First-principles data

According to transition-state theory on r2SCAN+rVV10, MoCl5 adsorbed on aminated monoclinic HfO2(001), with 3.8 bridging NH2 and 3.8 bridging OH per nm² (1.06 nm² cell) (remark: not checked against measurements; the adsorbed molecule has a nearly broken bond; the slab has a lower form) has a Arrhenius activation energy of molecular desorption (250 °C) of 1.85 eV, a log10 of the prefactor of molecular desorption in s⁻¹ (250 °C) of 18.6, a log10 of the rate constant of molecular desorption in s⁻¹ (150 °C) of -3.5, a log10 of the rate constant of molecular desorption in s⁻¹ (250 °C) of 0.8, a log10 of the rate constant of molecular desorption in s⁻¹ (350 °C) of 3.6 and a log10 of the rate constant of molecular desorption in s⁻¹ (450 °C) of 5.6.